DFT results

- Nb3CoSb (#11): r²SCAN bulk elastic modulus 156 GPa